Calculated properties

LDA run on SSeTi, 2D form (remark: doubtful) finished: work function = 5.74 eV
rSCAN run on C, sheet, -3% biaxial strain in its plane (remark: doubtful) finished: work function = 4.04 eV
PBE run on RuNbTe4, sheet, on the lattice of TaNbTe4 finished: work function = 4.34 eV
WC run on Br4FeNi, 2D form (remark: doubtful) finished: work function = 5.20 eV